First-principles data

Ba3In2O5Cl2 [I4/mmm] by G₀W₀@r2SCAN, before the exciton => computed G0W0 band gap without excitonic effects 3.43 eV
BaSrAuN [R3m] by AFQMC on cohesion (against r2SCAN) => AFQMC correction to E_coh -0.09 eV/atom
HfTiO4 [P2/c] by r2SCAN meta-GGA => modulus of rigidity (G) 67.6 GPa, Young's modulus 179 GPa
1T-PtS2 [P-3m1, no. 164] by the RPA on formation and cohesion (on r2SCAN's orbitals) => energy of formation from the elements within the RPA -0.36 eV/atom, E_coh (RPA) 4.05 eV/atom [observed: formation enthalpy -108.8 kJ/mol, cohesive energy 4.25 eV per atom (heats of formation)]
ε-Cu3Sb [Pmmn, no. 59] by r2SCAN meta-GGA => bulk elastic modulus 97 GPa
Cr2VO6 [P42/mnm], (101) surface by r2SCAN meta-GGA => surface formation energy 0.96 J/m2
Au2I3Br (011) [P-1, no. 2] by r2SCAN+rVV10 => surface formation energy 0.12 J/m2
Ti5MgN6 [C2/m, no. 12] by r2SCAN meta-GGA => mass per unit volume 5.07 g/cm³, decomposition energy (negative if stable) -8 meV atom⁻¹, atomization energy per atom 6.32 eV/atom, electronic DOS g(E_F) 0.34 per eV per atom
Mn2Fe5 [P-1] by r2SCAN meta-GGA => maximum local magnetic moment 3.58 μB, saturation magnetization 1.73 T, unsigned degree of spin polarisation at E_F 28 %, energy advantage of parallel spin alignment over the best alternative arrangement -11 meV per magnetic atom
Mn3B2 [P4/mbm, no. 127] by r2SCAN meta-GGA => bulk elastic modulus 248 GPa
C2Te2F6 [P21/c, no. 14] by r2SCAN+D4 => mass per unit volume 3.49 g/cm³, decomposition energy (negative if stable) 405 meV atom⁻¹
Be3ZnSe4 [I-42m, no. 121] by r2SCAN meta-GGA => bulk elastic modulus 76 GPa
TaTiC2 (110) [P4/mmm, no. 123] by r2SCAN meta-GGA => surface formation energy 1.68 J/m2
Ga2CoO4 [P4122, no. 91] by r2SCAN+U => total magnetic moment per atom 0.00 Bohr magnetons per atom
VScO3 [Pnma, no. 62] by HSE06 hybrid DFT => bulk modulus K at the HSE06 level 206 GPa, shear modulus (HSE06) 78 GPa, E (HSE06) 207 GPa
AlCo6La12 [Im-3, no. 204] by r2SCAN meta-GGA => mass per unit volume 6.49 g/cm³, decomposition energy (negative if stable) 71 meV atom⁻¹, atomization energy per atom 4.20 eV/atom, electronic DOS g(E_F) 0.82 per eV per atom
OsReTa2 [Fm-3m, no. 225] by r2SCAN meta-GGA => E_form -0.43 eV/atom
Gd2O2Te [I4/mmm, no. 139] by r2SCAN meta-GGA => maximum local magnetic moment 6.85 μB, saturation magnetization 0.00 T, energy advantage of parallel spin alignment over the best alternative arrangement -6 meV per magnetic atom
CoMn3P4 [Pm, no. 6] by r2SCAN meta-GGA => mass per unit volume 5.97 g/cm³, decomposition energy (negative if stable) 25 meV atom⁻¹, atomization energy per atom 4.04 eV/atom, electronic DOS g(E_F) 0.23 per eV per atom
Ga3Zn3Hf (001) [P4/mmm, no. 123] by r2SCAN meta-GGA => surface formation energy 0.83 J/m2
wurtsalt ZnZrN2 [P3m1] by r2SCANh => computed E_gap 3.18 eV
Al2AsP [P-4m2] by r2SCAN+rVV10 => total magnetic moment per atom 0.00 Bohr magnetons per atom
Ba6N3H2Br [P-3m1] by r2SCAN meta-GGA => volume 25.8 Å³ per atom
Sc2CaO [R-3m, no. 166], spin-paired calculation by r2SCAN meta-GGA => bulk elastic modulus 61 GPa